DFT results

When Ge4RuP4 in P1 (-0.75% uniaxial strain along [100]) is calculated with MS2, the electron effective mass m* is 0.26 m₀.
We ran GLLB-SC on monoclinic Pb2Sn2HgS5 in Cm, No. 8 and found that its electron effective mass m* is 0.34 m₀.